Relaxed structures from a DFT study of the etch step (*N)SiF3 + HF(g) + HF(g) → *NH + HF(g) + SiF4(g) (HF breaking the last Si-N back bond, with a second HF as the proton's relay; once the site has reacted with 2 HF) on amorphous Si3N4 with 4.3 NH2 and 4.3 NH per nm²

They can include metastable forms, forms that only their symmetry keeps from distorting, and reference structures, such as a clean host or a free molecule. Many lattices were held, and may come from another functional. Learned potentials proposed many of the starting structures, and made any amorphous part.

A slab (5 F, 30 H, 45 N and 31 Si atoms), relaxed in r2SCAN+rVV10 with the first 39 atoms held:
111
Lattice="10.7284 0 0 0.5929 10.8538 0 0 0 27.5" pbc="T T F"
H 2.188 4.547 6
H 5.754 2.33 6.18
H 10.494 4.261 6.169
H 3.997 7.335 6.398
H 6.981 8.052 6.417
H 3.483 2.948 6.589
H 6.258 10.457 6.727
H 5.228 4.859 6.786
Si 1.007 4.577 6.898
H 1.956 8.568 7.009
H 10.335 1.802 7.178
N 3.734 6.919 7.282
Si 5.192 1.868 7.478
N 3.711 2.662 7.536
N 8.811 6.255 7.483
H 2.967 10.382 7.474
N 5.474 0.144 7.553
H 8.732 0.884 7.605
H 11.187 8.916 7.608
N 0.959 6.191 7.706
Si 7.428 7.49 7.714
N 8.138 0.096 7.828
Si 4.791 5.75 7.882
Si 2.231 7.385 7.867
N 10.335 8.554 8.019
N 1.193 3.546 8.275
Si 10.277 6.88 8.401
N 3.258 10.443 8.433
Si 10.619 2.415 8.501
N 6.178 6.616 8.522
Si 6.697 0.455 8.707
N 6.376 2.136 8.839
Si 2.889 3.427 8.774
Si 9.291 9.658 8.783
Si 8.696 4.95 8.914
N 7.897 8.588 8.904
N 9.094 3.269 8.985
N 3.942 4.813 9.137
N 2.371 7.853 9.543
Si 2.235 0.791 9.616
N 0.523 1.145 9.568
Si 3.467 9.258 9.638
Si 7.523 3.034 9.787
N 9.795 5.952 9.782
N 7.258 4.743 9.873
N 3.083 2.243 10.009
N 4.961 8.634 9.989
Si 6.613 8.943 10.009
Si 6.398 6.196 10.214
N 9.625 10.549 10.298
N 7.063 10.553 10.338
Si 3.938 5.03 10.837
N 3.344 10.553 10.827
Si 10.492 0.294 10.914
Si 2.009 7.042 11.087
N 4.995 6.235 11.236
N 6.874 7.65 11.16
N 2.334 5.325 11.307
N 8.016 2.532 11.36
Si 10.039 5.75 11.449
Si 8.387 10.38 11.488
N 4.637 3.698 11.63
Si 4.808 7.922 11.633
N 0.89 9.682 11.639
Si 3.558 2.417 11.672
N 0.401 7.057 11.662
N 10.562 4.154 11.869
H 7.232 2.702 11.99
N 3.052 7.992 12.138
N 8.902 8.825 12.234
N 10.465 1.368 12.28
Si 9.491 2.821 12.292
Si 10.544 8.525 12.273
Si 1.458 4.298 12.443
Si 4.14 10.607 12.355
H 5.103 3.985 12.483
N 8.727 6.053 12.496
N 4.395 1.207 12.581
N 2.139 2.704 12.59
Si 7.857 7.499 12.571
N 5.16 9.273 12.697
Si 2.06 9.271 12.825
H 6.101 9.622 12.875
N 7.4 0.24 12.956
H 7.133 1.198 13.039
H 8.534 5.293 13.155
Si 1.18 1.412 13.296
N 2.732 10.734 13.396
N 8.869 3.279 13.834
H 8.284 10.671 13.841
N 0.765 8.539 13.853
N 1.486 5.154 13.951
N 6.958 7.422 14.013
Si 4.821 1.573 14.171
F 6.022 2.617 14.157
H 8.115 2.736 14.233
H 2.41 5.479 14.222
H 0.925 7.607 14.242
H 6.432 8.214 14.355
H 9.612 3.304 14.529
H 11.173 9.263 14.611
H 1.1 4.63 14.732
N 0.698 1.941 14.849
H 7.455 7.006 14.791
F 5.242 0.309 14.989
F 3.734 2.316 15.042
H 0.108 1.237 15.305
H 1.485 2.136 15.459
F 8.461 9.931 15.452
H 9.461 10.115 15.523
F 10.749 10.331 15.457

A slab (3 F, 28 H, 45 N and 31 Si atoms), relaxed in r2SCAN+rVV10 with the first 39 atoms held:
107
Lattice="10.7284 0 0 0.5929 10.8538 0 0 0 27.5" pbc="T T F"
H 2.188 4.547 6
H 5.754 2.33 6.18
H 10.494 4.261 6.169
H 3.997 7.335 6.398
H 6.981 8.052 6.417
H 3.483 2.948 6.589
H 6.258 10.457 6.727
H 5.228 4.859 6.786
Si 1.007 4.577 6.898
H 1.956 8.568 7.009
H 10.335 1.802 7.178
N 3.734 6.919 7.282
Si 5.192 1.868 7.478
N 3.711 2.662 7.536
N 8.811 6.255 7.483
H 2.967 10.382 7.474
N 5.474 0.144 7.553
H 8.732 0.884 7.605
H 11.187 8.916 7.608
N 0.959 6.191 7.706
Si 7.428 7.49 7.714
N 8.138 0.096 7.828
Si 4.791 5.75 7.882
Si 2.231 7.385 7.867
N 10.335 8.554 8.019
N 1.193 3.546 8.275
Si 10.277 6.88 8.401
N 3.258 10.443 8.433
Si 10.619 2.415 8.501
N 6.178 6.616 8.522
Si 6.697 0.455 8.707
N 6.376 2.136 8.839
Si 2.889 3.427 8.774
Si 9.291 9.658 8.783
Si 8.696 4.95 8.914
N 7.897 8.588 8.904
N 9.094 3.269 8.985
N 3.942 4.813 9.137
N 2.371 7.853 9.543
Si 2.236 0.793 9.613
N 0.525 1.148 9.574
Si 3.46 9.259 9.641
Si 7.523 3.036 9.785
N 9.796 5.949 9.779
N 7.254 4.742 9.87
N 3.086 2.244 10.009
N 4.955 8.636 9.997
Si 6.61 8.934 10.008
Si 6.395 6.196 10.214
N 7.064 10.545 10.348
N 9.628 10.553 10.291
Si 3.929 5.04 10.836
N 3.347 10.56 10.821
Si 10.502 0.272 10.916
Si 1.992 7.066 11.1
N 6.891 7.639 11.143
N 4.993 6.239 11.241
N 2.326 5.341 11.3
N 8.013 2.555 11.37
Si 10.048 5.754 11.446
Si 8.402 10.355 11.475
N 4.627 3.708 11.638
Si 4.772 7.924 11.635
N 0.9 9.674 11.637
Si 3.565 2.413 11.667
N 0.39 7.057 11.678
N 10.578 4.152 11.854
H 7.241 2.8 11.992
N 3.042 8.007 12.158
N 8.904 8.822 12.244
N 10.456 1.364 12.286
Si 9.506 2.835 12.273
Si 4.131 10.596 12.346
Si 1.475 4.301 12.439
Si 10.564 8.529 12.359
H 5.066 4.007 12.502
N 8.727 6.042 12.488
Si 7.863 7.489 12.548
N 4.411 1.193 12.564
N 2.143 2.693 12.59
N 5.159 9.265 12.707
H 6.106 9.617 12.84
Si 2.01 9.276 12.908
N 7.43 0.25 12.954
H 7.267 1.236 13.008
H 8.522 5.277 13.134
Si 1.188 1.4 13.272
N 2.749 10.751 13.399
N 8.886 3.306 13.819
H 8.525 10.753 13.758
N 0.718 8.662 13.872
N 1.547 5.104 13.961
N 6.959 7.411 13.991
Si 4.854 1.546 14.144
H 2.264 5.811 14.059
F 6.033 2.618 14.158
H 8.138 2.788 14.258
H 6.277 8.097 14.277
H 9.618 3.469 14.502
H 0.805 7.85 14.471
N 0.704 1.923 14.843
H 1.5 4.524 14.788
H 7.378 6.941 14.78
F 5.333 0.302 14.977
F 3.757 2.235 15.054
H 10.675 1.384 15.248
H 1.472 1.939 15.506

A slab (5 F, 30 H, 45 N and 31 Si atoms), relaxed in r2SCAN+rVV10 with the first 39 atoms held:
111
Lattice="10.7284 0 0 0.5929 10.8538 0 0 0 27.5" pbc="T T F"
H 2.188 4.547 6
H 5.754 2.33 6.18
H 10.494 4.261 6.169
H 3.997 7.335 6.398
H 6.981 8.052 6.417
H 3.483 2.948 6.589
H 6.258 10.457 6.727
H 5.228 4.859 6.786
Si 1.007 4.577 6.898
H 1.956 8.568 7.009
H 10.335 1.802 7.178
N 3.734 6.919 7.282
Si 5.192 1.868 7.478
N 3.711 2.662 7.536
N 8.811 6.255 7.483
H 2.967 10.382 7.474
N 5.474 0.144 7.553
H 8.732 0.884 7.605
H 11.187 8.916 7.608
N 0.959 6.191 7.706
Si 7.428 7.49 7.714
N 8.138 0.096 7.828
Si 4.791 5.75 7.882
Si 2.231 7.385 7.867
N 10.335 8.554 8.019
N 1.193 3.546 8.275
Si 10.277 6.88 8.401
N 3.258 10.443 8.433
Si 10.619 2.415 8.501
N 6.178 6.616 8.522
Si 6.697 0.455 8.707
N 6.376 2.136 8.839
Si 2.889 3.427 8.774
Si 9.291 9.658 8.783
Si 8.696 4.95 8.914
N 7.897 8.588 8.904
N 9.094 3.269 8.985
N 3.942 4.813 9.137
N 2.371 7.853 9.543
Si 2.238 0.794 9.614
N 0.526 1.148 9.568
Si 3.462 9.258 9.639
Si 7.525 3.033 9.785
N 9.797 5.943 9.778
N 7.256 4.742 9.873
N 3.074 2.251 10.023
N 4.957 8.635 9.99
Si 6.611 8.94 10.009
Si 6.396 6.195 10.214
N 7.061 10.551 10.347
N 9.626 10.559 10.289
Si 3.934 5.03 10.837
N 3.349 10.558 10.821
Si 10.496 0.289 10.908
Si 2.004 7.048 11.091
N 4.995 6.233 11.238
N 6.874 7.648 11.155
N 2.332 5.327 11.297
N 8.023 2.54 11.36
Si 10.044 5.758 11.447
Si 8.396 10.375 11.48
N 4.625 3.701 11.646
N 0.393 7.066 11.638
Si 4.793 7.92 11.63
N 0.899 9.687 11.628
Si 3.551 2.418 11.688
N 10.57 4.168 11.891
H 7.254 2.769 11.992
N 3.046 8 12.145
N 8.907 8.828 12.221
N 10.464 1.375 12.28
Si 9.498 2.839 12.289
Si 10.557 8.528 12.291
Si 4.139 10.595 12.343
H 5.087 3.993 12.499
Si 1.468 4.327 12.467
N 8.731 6.062 12.492
N 4.397 1.196 12.581
N 2.133 2.707 12.63
Si 7.861 7.507 12.557
N 5.16 9.264 12.702
Si 2.026 9.263 12.865
H 6.104 9.613 12.868
N 7.43 0.246 12.964
H 7.191 1.218 13.012
H 8.476 5.287 13.105
Si 1.187 1.385 13.268
N 2.742 10.733 13.391
N 8.847 3.279 13.813
N 0.717 8.616 13.848
H 8.576 10.801 13.763
N 1.531 5.213 13.93
N 6.972 7.435 14.005
Si 4.822 1.532 14.177
F 5.974 2.624 14.201
H 2.436 5.602 14.167
H 8.187 2.681 14.291
H 0.845 7.726 14.329
H 6.302 8.131 14.296
H 9.464 3.691 14.509
H 10.719 9.62 14.633
H 1.08 4.835 14.762
H 7.431 7.016 14.802
N 0.705 1.692 14.93
F 5.313 0.27 14.97
F 3.69 2.165 15.08
F 10.147 10.362 15.066
H 10.674 1.038 15.164
H 1.486 1.455 15.539
H 0.303 2.944 15.482
F 10.725 3.846 15.906

A slab (3 F, 28 H, 45 N and 31 Si atoms), relaxed in r2SCAN+rVV10 with the first 39 atoms held:
107
Lattice="10.7284 0 0 0.5929 10.8538 0 0 0 27.5" pbc="T T F"
H 2.188 4.547 6
H 5.754 2.33 6.18
H 10.494 4.261 6.169
H 3.997 7.335 6.398
H 6.981 8.052 6.417
H 3.483 2.948 6.589
H 6.258 10.457 6.727
H 5.228 4.859 6.786
Si 1.007 4.577 6.898
H 1.956 8.568 7.009
H 10.335 1.802 7.178
N 3.734 6.919 7.282
Si 5.192 1.868 7.478
N 3.711 2.662 7.536
N 8.811 6.255 7.483
H 2.967 10.382 7.474
N 5.474 0.144 7.553
H 8.732 0.884 7.605
H 11.187 8.916 7.608
N 0.959 6.191 7.706
Si 7.428 7.49 7.714
N 8.138 0.096 7.828
Si 4.791 5.75 7.882
Si 2.231 7.385 7.867
N 10.335 8.554 8.019
N 1.193 3.546 8.275
Si 10.277 6.88 8.401
N 3.258 10.443 8.433
Si 10.619 2.415 8.501
N 6.178 6.616 8.522
Si 6.697 0.455 8.707
N 6.376 2.136 8.839
Si 2.889 3.427 8.774
Si 9.291 9.658 8.783
Si 8.696 4.95 8.914
N 7.897 8.588 8.904
N 9.094 3.269 8.985
N 3.942 4.813 9.137
N 2.371 7.853 9.543
Si 2.237 0.793 9.613
N 0.525 1.148 9.574
Si 3.46 9.259 9.64
Si 7.524 3.035 9.785
N 9.796 5.95 9.78
N 7.254 4.742 9.87
N 3.086 2.245 10.009
N 4.955 8.635 9.996
Si 6.61 8.934 10.009
Si 6.395 6.195 10.213
N 7.064 10.545 10.348
N 9.628 10.553 10.291
Si 3.928 5.04 10.836
N 3.348 10.56 10.821
Si 10.502 0.271 10.915
Si 1.991 7.066 11.101
N 6.891 7.639 11.143
N 4.993 6.239 11.241
N 2.324 5.341 11.296
N 8.015 2.557 11.371
Si 10.049 5.754 11.446
Si 8.402 10.355 11.475
N 4.625 3.709 11.64
Si 4.772 7.923 11.635
N 0.901 9.672 11.633
Si 3.564 2.413 11.668
N 0.391 7.056 11.684
N 10.58 4.153 11.853
H 7.245 2.808 11.994
N 3.042 8.006 12.159
N 8.903 8.822 12.244
N 10.456 1.363 12.285
Si 9.508 2.836 12.272
Si 4.134 10.596 12.344
Si 1.478 4.3 12.44
Si 10.563 8.53 12.36
H 5.062 4.009 12.504
N 8.728 6.042 12.489
Si 7.863 7.489 12.549
N 4.414 1.193 12.563
N 2.142 2.692 12.591
N 5.16 9.264 12.707
H 6.107 9.615 12.842
Si 2.011 9.278 12.905
N 7.429 0.251 12.953
H 7.266 1.238 13.004
H 8.518 5.276 13.131
Si 1.187 1.398 13.273
N 2.751 10.751 13.397
N 8.89 3.308 13.818
H 8.523 10.756 13.758
N 0.716 8.673 13.872
N 1.561 5.089 13.967
H 2.221 5.851 14.049
N 6.959 7.412 13.991
Si 4.853 1.547 14.144
F 6.029 2.62 14.164
H 8.157 2.78 14.271
H 6.271 8.092 14.275
H 9.623 3.498 14.494
H 0.794 7.877 14.493
N 0.7 1.912 14.844
H 1.578 4.503 14.79
H 7.365 6.929 14.779
F 5.332 0.302 14.977
F 3.75 2.23 15.051
H 10.654 1.385 15.233
H 1.458 1.906 15.518
